Within HSE06, cubic PdAl2 (Fm-3m, #225) is found to have a near-Fermi-level density of states (DOS, window half-width ≈ 0.4 eV) of 0.347 states/eV per atom.
Within r2SCAN, monoclinic Ca4YScSe6 (C2/m, #12) is found to have a computed bandgap of 0.00 eV.
Within HSE06, BaSr3O4 (Pm-3m) (-2% biaxial strain in the (001) plane) is found to have a lowest optical-branch frequency at the BZ center (negative for an imaginary mode) of 35.24 cm-1.
tetragonal ScLa (P4/nmm, #129) was studied in PBEsol, where its ρ equals 5.333 g/cm³, its average nearest-neighbor distance equals 3.314 angstrom, its cell parameter a equals 3.525 angstrom, its unit-cell parameter c equals 9.215 angstrom and its average nearest-neighbor distance at the 12-coordinate Sc site equals 3.384 angstrom.
Within LDA, trigonal CaPtWO6 (P312, #149) is found to have a Debye temperature Θ_D from the average sound velocity of 351.1 K.
monoclinic CoRu3 (C2/m, #12) was studied in PBEsol, where its enthalpy of formation equals 0.15 eV atom⁻¹.
orthorhombic ordered CdS0.25Se0.25Te0.5 (Pmm2, #25) was studied in HSE06, where its near-Fermi-level density of states (DOS, window half-width ≈ 0.2 eV) equals 0.115 states/eV per atom.
Within PBEsol+D3, rhombohedral RbInO2 (R-3m, #166) is found to have an electron effective mass m* of 0.27 m_0.